Within r²SCAN+rVV10, the reaction Mo(CO)6 → Mo(CO)5* + CO* at a full inhibitor layer of trimethoxy(phenyl)silane (bound by SiPh(OMe)3 → SiC9H13O3* + ½ H2; 1.3 per nm²), less one molecule per cell, on Mo(110) (clean surface) (1.54 nm² cell) (remark: not checked against measurements) is found to have an energy change of reaction from isolated reactants to adsorbed products of -6.34 eV.

Within LAK ΔSCF on r²SCAN geometries, a Ga atom (with a share of the trapped electrons; neighbours O at 1.86, 1.95 and 1.98 Å; nearest metal Ga at 2.45 Å; 1.48 Å from the defect) at an O vacancy (charge 0; the missing O was bonded to 1 In and 2 Ga; nearest metals Ga at 1.4 Å, Ga at 1.5 Å, In at 2.3 Å, In at 3.3 Å and In at 3.7 Å) in amorphous phase of InGaZnO4 (270 K/ps quench) (remark: not checked against measurements; a learned potential made the glass; includes a lasting rearrangement of the glass) is found to have an EB(Ga 2p) − ⟨EB(Ga 2p, defect-free film)⟩ of 0.07 eV.

Within r²SCAN ΔSCF on r²SCAN+rVV10 geometries, an S atom (in C6H5S; bonded to C, and to 2 Ru of the surface) of reacted PhSH (split into C6H5S (on Ru) and H (on Ru)) on bare Ru(0001) slab (coverage 0.99 per nm²) (remark: its lab check passed, but had no case like this; other products may be lower) is found to have a S 2p3/2 binding energy (referenced to the Fermi level, calibrated to one measured line) of 162.40 eV.

Within DD-PBE0, an O vacancy holding one H in amorphous In-Ga oxide (In:Ga = 2:1) (17 sampled sites that can trap electrons, Fermi level at the conduction band minimum) (remark: a learned potential made the glass; not checked against measurements) is found to have a site fraction with stable q = +1 of 100 %.

Within DFT-r2SCAN, C_O-Al_Si in low quartz (SiO2) (charge +3) (remark: such values missed their lab check) is found to have an initial-state O 1s BE shift vs. pristine bulk (one atom at 3.5 Å from the defect center, lower-valued of 2 distinct environments there) of 3.86 eV, an initial-state chemical shift of the oxygen 1s binding energy, referenced to the perfect lattice, for the atom with the higher value of 2 distinct kinds lying 3.5 Å from the centre of the defect of 4.13 eV, an O 1s EB(defective) − EB(pristine) in the initial-state picture for an atom 3.6 Å from the defect centre of 2.78 eV, an initial-state O 1s BE shift vs. pristine bulk (one atom at 3.9 Å from the defect center, lower-valued of 2 distinct environments there) of 1.88 eV, an initial-state chemical shift of the oxygen 1s binding energy, referenced to the perfect lattice, for the atom with the higher value of 2 distinct kinds lying 3.9 Å from the centre of the defect of 3.34 eV and an O 1s EB(defective) − EB(pristine) in the initial-state picture for an atom 4.2 Å from the defect centre of 3.94 eV.

gaseous AsF5 (name: arsenic pentafluoride) was studied in PBE0-D3(BJ)//ωB97X-D3(BJ) (remark: not checked against measurements), where its AIE (cation is a loosely bound fragment complex) equals 13.51 eV, its vertical EA equals 0.75 eV, its electron affinity (adiabatic) equals 2.73 eV and its first VDE of the corresponding monoanion equals 4.47 eV.

wurtzite GaN doped with Hf (18.8% of cation sites), charge-compensated by cation vacancies (6.25% of cation sites) (stress-free, one quasi-random Ga36Hf9N48 cell, lowest unconstrained path found for polarization reversal in 48 formula units) was studied in HSE06 on r²SCAN+rVV10 geometries, where its theoretical band gap Eg (at the transition state) equals 2.20 eV.

Within DFT-HSE06, C_O-Al_Hf in hafnium zirconium oxide (HfZrO4) [#7] (an ordered alloy, in its lowest form at each charge) (remark: not checked against measurements) is found to have a relaxation volume of the defect with charge 0 of 4.5 Å^3.

β-Ga2O3:Sb (C2/m) with [Sb] = 3.2×10²¹ cm⁻³ (8.33% of the Ga sites) (periodic array of neutral dopants, site beside 6 O, at the undoped r2SCAN lattice, site symmetry m, no spin-orbit coupling) was studied in DFT-r2SCAN (remark: not checked against measurements), where its mean energy of the Sb p level in the conduction band (above the valence band edge) equals 6.62 eV, its bottom of the Sb p level in the conduction band (above the valence band edge) equals 5.50 eV, its top of the Sb p level in the conduction band (above the valence band edge) equals 8.08 eV, its filling of the Sb p level in the conduction band equals 0.0 % and its share on Sb of the Sb p level in the conduction band equals 32 %.

Hf(HN(CH3)2)Cp(NH) adsorbed on Hf/N-terminated HfN(100) was studied in optB88-vdW//rev-vdW-DF2 (remark: the same calculation in rev-vdW-DF2 missed its lab check; the program warned about an electronic state), where its formation energy taking Hf(s), CH4(g), NH3(g) and H2(g) as the reference states equals 4.01 eV.

Within DFT-HSE06, In_Si-B_Si in Si (charge -1, spin 1/2, about C3v symmetry, nucleus: Si with 4 Si at 2.36 Å, 5.69 Å from the atom with the most spin, mean of 3 alike) is found to have an atomic spin population (Voronoi partitioning) of 0.013 electrons, an atomic s spin population ρs (PAW sphere) of 0.001 electrons and a p contribution to the site's PAW-sphere spin magnetisation of 0.005 electrons.

O vacancy with added S near the amorphous Al2O3/amorphous InGa3Zn2O8 interface (0.3 Å into the amorphous InGa3Zn2O8 from interface 1) was studied in DFT-HSE06 (remark: one site in one model; includes a wider rearrangement of the stack; not checked against measurements), where its S binding energy at fixed charge state q = +1 (free-atom reference, positive = bound) equals 2.43 eV.